Simulation summary

4H-silicon carbide, (As_Si–Cl_C) defect complex, 4H polytype, charge -1, spin 1/2, on the hexagonal site of C and the hexagonal site of Si, about C1 symmetry, nucleus: Cl with 2 Si at 2.12 to 2.40 Å, part of the defect, 2.4 Å from the atom with the most spin
functional: HSE
quadrupolar coupling constant CQ of chlorine-35: -24.0 MHz
asymmetry parameter η: 0.70
spin density integrated over the atom's Voronoi cell: 0.020 electrons
site-projected net spin of s character (PAW sphere): 0.002 electrons
PAW-sphere p spin population of the atom: 0.011 electrons
integrated d spin density inside the atomic PAW sphere: 0.002 electrons